Crystal	Symmetry	System	Method	Remark	Result
GeSi$_{2}$O$_{6}$	C2	+0.5% isotropic strain within the (001) plane	GGA-PBEsol	doubtful	hole conductivity effective mass (directional harmonic mean) 3.321 m₀
Pb$_{2}$AsTaO$_{6}$	Pmm2	in the unit cell of Pb$_{2}$SbTaO$_{6}$	rev-vdW-DF2	doubtful	hole conductivity effective mass (directional harmonic mean) 0.817 m₀
Hf2IrAgSn2	R3m	-0.8% uniaxial strain along [1-100]	LDA	-	hole conductivity effective mass (directional harmonic mean) 0.472 m₀; E(ε) − E(0) 0.765 meV per atom; axial stress under uniaxial loading (tensile positive) -1.427 GPa
Y2Sc2InN5	R3m	-	PW91	-	hole conductivity effective mass (directional harmonic mean) 0.431 m₀
BN	P-6m2	+2% biaxial strain in (0001), no Poisson relaxation	LDA	doubtful	hole conductivity effective mass (directional harmonic mean) 0.939 m₀
GaAl$_{3}$N$_{4}$	Cm	-	PW91	-	hole conductivity effective mass (directional harmonic mean) 0.683 m₀
Mg$_{3}$Zn$_{3}$TeS$_{2}$Se$_{3}$	P31m	-	LDA	-	hole conductivity effective mass (directional harmonic mean) 0.369 m₀
Al$_{2}$PAs	P3m1	-	LDA	-	hole conductivity effective mass (directional harmonic mean) 0.332 m₀
InAlMgO4	R3m	-	SCAN	-	hole conductivity effective mass (directional harmonic mean) 2.547 m₀
Sr$_{2}$AlNbO$_{6}$	P4/mmm	+1.5% strain along the [100] axis, no transverse cell relaxation	GGA-PBEsol	doubtful	hole conductivity effective mass (directional harmonic mean) 1.375 m₀
Y$_{3}$In$_{2}$Al$_{2}$GaN$_{8}$	Cm	-	r²SCAN	-	hole conductivity effective mass (directional harmonic mean) 1.393 m₀
InAlSb2	P3m1	-	r²SCAN	-	hole conductivity effective mass (directional harmonic mean) 0.141 m₀; shear modulus (VRH average) 26.57 GPa; modulus of elasticity (Hill average) 67.56 GPa; elastic stiffness c11 87.73 GPa; elastic stiffness c12 33.72 GPa
LiAgGa2S4	I-42m	-1.2% biaxial strain in the (001) plane	GGA-PBEsol	doubtful	hole conductivity effective mass (directional harmonic mean) 0.840 m₀
Cu$_{2}$GaAlO$_{4}$	P-3m1	-	GGA-PBEsol	doubtful	hole conductivity effective mass (directional harmonic mean) 4.049 m₀
CsO	Immm	[001] axis strained uniaxially by +2%	WC	-	hole conductivity effective mass (directional harmonic mean) 1.536 m₀
ZrTiO$_{4}$	P-4m2	P = 10 GPa	GGA-PBEsol	doubtful	hole conductivity effective mass (directional harmonic mean) 1.367 m₀
W4SSe6Te	Cm	-	r2SCAN+D3(BJ)	-	hole conductivity effective mass (directional harmonic mean) 0.884 m₀
Rb2InAlSe4	I-42m	-	LDA	-	hole conductivity effective mass (directional harmonic mean) 0.553 m₀
GeSi$_{3}$O$_{8}$	C2/m	-0.5% isotropic strain within the (100) plane	revPBE+D3(BJ)	-	hole conductivity effective mass (directional harmonic mean) 1.266 m₀
rock-salt NaI	-	-0.5% isotropic strain within the (111) plane	TPSS	-	hole conductivity effective mass (directional harmonic mean) 0.811 m₀; E(ε) − E(0) 0.296 meV per atom; mean in-plane stress (negative in compression) -0.136 GPa
LaYO3	P3m1	-	GGA-PBE	doubtful	hole conductivity effective mass (directional harmonic mean) 1.175 m₀
inverse spinel MgGa$_{2}$O$_{4}$	Imma	[010] axis strained uniaxially by -0.8%	GLLB-SC	-	hole conductivity effective mass (directional harmonic mean) 0.956 m₀
Rb$_{2}$TaNbO$_{6}$	Pmm2	P = 10 GPa	GGA-PBE	doubtful	hole conductivity effective mass (directional harmonic mean) 1.409 m₀
CdZnS$_{2}$	R3m	+2.25% [11-20]/[1-100] shear strain	GGA-PBE	-	hole conductivity effective mass (directional harmonic mean) 0.370 m₀; E(ε) − E(0) 0.928 meV per atom; shearing stress 0.576 GPa